Computed values

r²SCAN predicts that Hf$_{3}$Ba$_{3}$As$_{5}$P (Cm, No. 8) has an electronic density of states near the Fermi level (within about 0.4 eV) of 0.147 states/eV per atom, a G$_{H}$ of 44.23 GPa, a polycrystalline Young's modulus (Hill) of 109.7 GPa, an enthalpy of mixing ΔH$_{mix}$ from the R$\bar{3}$m end members BaHfAs$_{2}$ and BaHfP$_{2}$ of 1.402 meV/atom, an isotropic Poisson ratio (VRH) of 0.240 and a longitudinal sound velocity v$_{l}$ (polycrystalline) of 4.261 km s⁻¹.

HSE gives Co substituting for Cu in Ba2CuO4 (I4/mmm) (1 in 5) (remark: doubtful: the cells may differ in a second way, such as a distortion that only some of them made, so their differences needn't come from the stated change) an electronic density of states near the Fermi level (within about 0.4 eV) of 0.114 states/eV per atom.

v2-sregTM gives PdLaGeN (P4/nmm, No. 129) an electronic density of states near the Fermi level (within about 0.4 eV) of 0.379 states/eV per atom.

GGA-PBEsol gives a neutral tantalum vacancy defect (next to 1 Nb, 8 Ru, 4 Ta and 1 Ti) in Ru$_{6}$Nb$_{3}$Ta$_{2}$Ti (I4mm, No. 107) (calculated in a cell of 24 atoms) (remark: doubtful: the average over energy may be far from the value at the Fermi level itself, and can even change the other way) an electronic density of states near the Fermi level (within about 0.4 eV) of 0.717 states/eV per atom.

r²SCAN gives a boron substitutional on oxygen (site 2 of 2) in Ir$_{3}$Ba$_{2}$O$_{9}$ (I23, No. 197) (on 1 of 18 sublattice sites) an electronic density of states near the Fermi level (within about 0.4 eV) of 0.518 states/eV per atom.

HSE predicts that a neutral palladium self-interstitial in Sn$_{2}$Au$_{2}$Pd (C2/c, No. 15) (calculated in a cell of 30 atoms) has an electronic density of states near the Fermi level (within about 0.4 eV) of 0.299 states/eV per atom.

r²SCAN gives a cobalt substitutional on platinum (site 2 of 4) in Ni$_{3}$Pt$_{4}$TiSi$_{8}$ (Pm, No. 6) (on 1 of 8 sublattice sites) an electronic density of states near the Fermi level (within about 0.4 eV) of 0.381 states/eV per atom.

AM05 predicts that neutral oxygen at an interstitial site in V$_{6}$Ge$_{2}$P (P31m, No. 157) (calculated in a cell of 27 atoms) has an electronic density of states near the Fermi level (within about 0.4 eV) of 0.783 states/eV per atom.

WC gives an isolated sheet of W$_{2}$TaS$_{4}$Se$_{2}$ an electronic density of states near the Fermi level (within about 0.4 eV) of 0.325 states/eV per atom.

LDA gives Pd3CuO6 (R3) an electronic density of states near the Fermi level (within about 0.4 eV) of 0.527 states/eV per atom.

r²SCAN gives Ni$_{3}$Co$_{3}$PdMn (Pm, No. 6) an electronic density of states near the Fermi level (within about 0.4 eV) of 0.829 states/eV per atom, an electron spin polarization in an energy window around E$_{F}$ of -66.05 %, a largest atomic spin magnetic moment of 3.668 Bohr magnetons and an enthalpy of mixing ΔH$_{mix}$ from the P$\bar{6}$m2 end members MnPdNi$_{6}$ and MnPdCo$_{6}$ of -10.67 meV/atom.

HISS predicts that neutral antisite platinum on the phosphorus sublattice in PtK$_{4}$P$_{2}$ (R$\bar{3}$m, No. 166) (calculated in a cell of 28 atoms) has an electronic density of states near the Fermi level (within about 0.4 eV) of 0.659 states/eV per atom.